DFT results

Q: What does r2SCAN+rVV10 give for CsPt2Hg2 in I4/mmm, no. 139?
A: The net magnetic moment is 0.00 μB per atom.

Q: What does a study of an altermagnet's splitting in HSE06 (with r2SCAN's k-mesh correction) give for vanadium tetrafluoride in P21/c, no. 14?
A: The mean altermagnetic splitting in HSE06 is 0.012 eV.

Task: estimate the r2SCAN+rVV10 result for K4H3(BH4) in R3m, no. 160.
Answer: formation energy -0.36 eV per atom

Q: What does r2SCAN+rVV10 give for PbFeBr4 in C2/m?
A: The formation energy is -0.82 eV per atom.